TaNbPt3 (space group Cmcm) by WC → formation energy per atom -0.64 eV/atom
Sc3Zr3Ru3CuPt2 (space group Imm2) by GGA-PBEsol → density of electronic states g(E) within roughly 0.4 eV on either side of the Fermi level 0.606 states/eV per atom, Hill-averaged shear modulus G_H 46.65 GPa, Hill Young's modulus E_H 127.9 GPa, maximum phonon frequency at Γ (simulation cell) 273.5 cm-1, energy relative to the composition-weighted average of ScZrRuPt and ScZrRuCu in their F-43m forms -12.64 meV/atom, Poisson's ratio (Voigt–Reuss–Hill average) 0.370